{"compound": "hydroxylated m-HfO₂(1̄11) (2.3 terminal OH/nm², 2.3 bridging OH/nm²)", "system": "reaction [C4H9S]* + HfCl4 → Cl* + [C4H9S]HfCl3* at a full inhibitor layer of butanethiol (bound by BuSH + OH* → C4H9S* + H2O; 3.8 per nm²), supercell area of 1.31 nm²", "method": "HSE06-D3(BJ)//r²SCAN+rVV10", "remark": "not checked against measurements", "ΔE_rxn (separated reactants → separated products) [eV]": 0.59}
{"compound": "amorphous Si₃N₄ substrate (NH₂ density 4.3/nm², NH density 4.3/nm²) after HF-eliminating chemisorption of the WF₆ precursor on N-H* to give N-WF₅*", "system": "reaction WF5* + H2 → WHF4* + HF, supercell area of 1.16 nm²", "method": "HSE06-D3(BJ)//r²SCAN+rVV10", "remark": "not checked against measurements; its edge-sharing tetrahedra may be unusually reactive; one patch of a glass that a learned potential made; the precursor's own reaction is doubtful; the slab has a lower form", "reaction energy to the adsorbed products, relative to the separated reactants [eV]": 0.60, "ΔE, separated reactants → separated products, annealed surface [eV]": 0.96, "by-product desorption energy [eV]": 0.62}
{"compound": "bare TiN(100)", "system": "reaction [C4H9S]* + WOCl4 → Cl* + [C4H9S]WOCl3* at a full inhibitor layer of butanethiol (bound by BuSH → C4H9S* + ½ H2; 5.6 per nm²), less one molecule per cell,, 1.78 nm² cell", "method": "optB88-vdW//r²SCAN+rVV10", "remark": "not checked against measurements; other bonds change too; the reference layer relaxed to a lower form", "reaction energy to the adsorbed products, relative to the separated reactants [eV]": -1.52, "ΔE_rxn (separated reactants → separated products) [eV]": 0.62}
{"compound": "bare NiAl(110)", "system": "reaction MoO2Cl2 → MoO2Cl* + Cl* at a full inhibitor layer of butanethiol (bound by BuSH → C4H9S* + ½ H2; 6.5 per nm²), 0.92 nm² cell", "method": "rev-vdW-DF2//r²SCAN+rVV10", "remark": "not checked against measurements; a product has no bond to the surface, and might desorb; includes a rearrangement of the surface; the inhibitors move aside, over an unknown barrier", "reaction energy to the adsorbed products, relative to the separated reactants [eV]": -0.76}
{"compound": "amorphous Al₂O₃ with 7.2 OH/nm²", "system": "reaction O-H* + MoO2(acac)2 → O-MoO2(acac)* + Hacac (MoO2(acac)2 = bis(acetylacetonato)dioxomolybdenum) at a full inhibitor layer of (dimethylamino)trimethylsilane (bound by SiMe3(NMe2) + H* → SiC3H9* + C2H7N; 2.7 per nm²), supercell area of 1.11 nm²", "method": "HSE06-D3(BJ)//r²SCAN+rVV10", "remark": "not checked against measurements; one patch of a glass that a learned potential made; the slab has a lower form", "reaction energy to the adsorbed products, relative to the separated reactants [eV]": -0.62, "ΔE_rxn (separated reactants → separated products) [eV]": -0.30}
{"compound": "clean W(110) surface", "system": "reaction [C3H5O]* + Hf(NMe2)4 → NMe2* + [C3H5O]Hf(NMe2)3* (Hf(NMe2)4 = tetrakis(dimethylamido)hafnium) at a full inhibitor layer of acetone (bound by acetone → C3H5O* + ½ H2; 4.7 per nm²), less one molecule per cell,, supercell area of 1.48 nm²", "method": "r²SCAN+rVV10", "remark": "not checked against measurements", "reaction energy to the adsorbed products, relative to the separated reactants [eV]": -0.16}
{"compound": "hydroxylated m-ZrO₂(1̄11) with 4.5 × 10¹⁴ bridging OH/cm²", "system": "reaction Ru(acac)3 → RuC15H21O6* (in which its C bonds to the surface's O; Ru(acac)3 = tris(acetylacetonato)ruthenium), supercell area of 1.33 nm²", "method": "HSE06-D3(BJ)//r²SCAN+rVV10", "remark": "not checked against measurements", "reaction energy to the adsorbed products, relative to the separated reactants [eV]": -1.95}
{"compound": "Si(110) covered by a monolayer of hydrogen (one atom bound to each uppermost Si)", "system": "reaction Si-H* + RuCp2 → Si-Ru(C5H5)* + CpH (RuCp2 = bis(cyclopentadienyl)ruthenium), supercell area of 1.25 nm²", "method": "HSE06-D3(BJ)//r²SCAN+rVV10 with a ωB97M-V cluster correction", "remark": "not checked against measurements; the gaseous product is hardly bound there", "reaction energy to the adsorbed products, relative to the separated reactants [eV]": 1.92}
{"compound": "clean Mo(110) surface", "system": "reaction ZnEt2 → ZnEt* + Et* (ZnEt2 = diethylzinc) at a full inhibitor layer of butanethiol (bound by BuSH → C4H9S* + ½ H2; 5.9 per nm²), less one molecule per cell,, supercell area of 1.54 nm²", "method": "optB88-vdW//r²SCAN+rVV10", "remark": "not checked against measurements", "reaction energy to the adsorbed products, relative to the separated reactants [eV]": -1.13}
{"compound": "amorphous SiO₂ bearing 4.1 fluorine atoms per square nanometer", "system": "reaction F* + Hf(MeCp)2Me(OMe) → OMe* + Hf(MeCp)2MeF (Hf(MeCp)2Me(OMe) = methoxo(methyl)bis(methylcyclopentadienyl)hafnium), supercell area of 1.45 nm²", "method": "r²SCAN+rVV10", "remark": "not checked against measurements; one patch of a glass that a learned potential made; the slab has a lower form", "reaction energy to the adsorbed products, relative to the separated reactants [eV]": -0.91, "ΔE_rxn (separated reactants → separated products) [eV]": -0.24, "by-product desorption energy [eV]": 0.67}
{"compound": "amorphous Si₂N₂O functionalized with NH₂ at 1.7/nm², OH at 3.4/nm² and NH at 3.4/nm²", "system": "reaction N-H* + Ru(PhEt)(Et-chd) → N-Ru(PhEt)(Et-chd·H)* (Ru(PhEt)(Et-chd) = (1-ethyl-1,4-cyclohexadiene)(ethylbenzene)ruthenium), supercell area of 1.18 nm²", "method": "HSE06-D3(BJ)//r²SCAN+rVV10", "remark": "not checked against measurements; its edge-sharing tetrahedra may be unusually reactive; one patch of a glass that a learned potential made; the slab has a lower form", "reaction energy to the adsorbed products, relative to the separated reactants [eV]": 0.33}
{"compound": "amorphous MoO₃ with an OH density of 4.1 nm⁻², as a model of native Mo oxide", "system": "reaction Ru(tmm)(CO)3 → Ru(tmm)(CO)2* + CO (Ru(tmm)(CO)3 = tricarbonyl(trimethylenemethane)ruthenium) at a full inhibitor layer of bis(dimethylamino)dimethylsilane (bound by SiMe2(NMe2)2 + H* → SiC4H12N* + C2H7N; 2.0 per nm²), less one molecule per cell,, supercell area of 1.46 nm²", "method": "rev-vdW-DF2//r²SCAN+rVV10", "remark": "not checked against measurements; one patch of a glass that a learned potential made", "reaction energy to the adsorbed products, relative to the separated reactants [eV]": 0.58, "ΔE_rxn (separated reactants → separated products) [eV]": 0.74}
{"compound": "clean Ru(0001) surface", "system": "reaction [C4H9S]* + TaCl5 → Cl* + [C4H9S]TaCl4 at a full inhibitor layer of butanethiol (bound by BuSH → C4H9S* + ½ H2; 5.7 per nm²), supercell area of 1.57 nm²", "method": "optB88-vdW//r²SCAN+rVV10", "remark": "not checked against measurements", "ΔE_rxn (separated reactants → separated products) [eV]": 1.80}
{"compound": "distorted bare cubic TaN(100) surface", "system": "reaction C2H3O2* → CH3* + CO2 at a full inhibitor layer of acetic acid (bound by AcOH → C2H3O2* + ½ H2; 5.2 per nm²), supercell area of 1.54 nm²", "method": "rev-vdW-DF2//r²SCAN+rVV10", "remark": "r2SCAN+rVV10 missed its lab check on layers' densities and losses; the ideal slab's distortion is peculiar to this cell", "reaction energy ΔE, products in the adsorbed state [eV]": 2.08}
{"compound": "wurtzite CoO(0001) with 5.7 bridging OH per nm² (a model of cobalt's native oxide)", "system": "reaction Ru(tmm)(CO)3 → Ru(tmm)(CO)2* + CO (Ru(tmm)(CO)3 = tricarbonyl(trimethylenemethane)ruthenium) at a full inhibitor layer of aniline (bound by aniline + OH* → C6H6N* + H2O; 3.6 per nm²), less one molecule per cell,, 1.40 nm² cell", "method": "r²SCAN+rVV10", "remark": "not checked against measurements; other bonds change too", "reaction energy to the adsorbed products, relative to the separated reactants [eV]": 0.55, "ΔE_rxn (separated reactants → separated products) [eV]": 0.67}
{"compound": "H-terminated Si₀.₅Ge₀.₅(100)-(2×1) (one H per dimer atom)", "system": "reaction Ge-H* + SiH3Cl → Ge-SiH3* + HCl, supercell area of 1.22 nm²", "method": "HSE06-D3(BJ)//r²SCAN+rVV10", "remark": "not checked against measurements; one random arrangement of the alloy", "reaction energy to the adsorbed products, relative to the separated reactants [eV]": 0.13, "ΔE_rxn (separated reactants → separated products) [eV]": 0.33, "by-product desorption energy [eV]": 0.20}
{"compound": "clean Cu(111) surface", "system": "reaction Ru(acac)3 → Ru(acac)2* + acac* (Ru(acac)3 = tris(acetylacetonato)ruthenium), supercell area of 1.48 nm²", "method": "rev-vdW-DF2//r²SCAN+rVV10", "remark": "not checked against measurements", "reaction energy to the adsorbed products, relative to the separated reactants [eV]": -0.77}
{"compound": "bare Co(0001)", "system": "reaction [C4H10O3P]* + Ru(tmm)(CO)3 → [C4H10O3P]Ru(tmm)(CO)2* + CO (Ru(tmm)(CO)3 = tricarbonyl(trimethylenemethane)ruthenium) at a full inhibitor layer of butylphosphonic acid (bound by BuPO3H2 → PC4H10O3* + ½ H2; 5.4 per nm²), less one molecule per cell,, 1.47 nm² cell", "method": "rev-vdW-DF2//r²SCAN+rVV10", "remark": "not checked against measurements; a spectator ligand has slipped on or left its metal; other bonds change too", "reaction energy to the adsorbed products, relative to the separated reactants [eV]": 1.13}